crystal	symmetry	case	functional	remark	off-center displacement of Mn [angstrom]
3C-SiC	-	substitutional Mn impurity at the C site, charge +1, 2 unpaired electrons, Mn relaxed off the site, like an interstitial beside a vacancy	DFT (r2SCAN)	-	1.05
zinc-blende Ge0.5Si0.5	F-43m	Mn_Ge, ordered model, neutral, 3 unpaired electrons	DFT (r2SCAN)	rough, as its electronic state depends on the k-points	0.05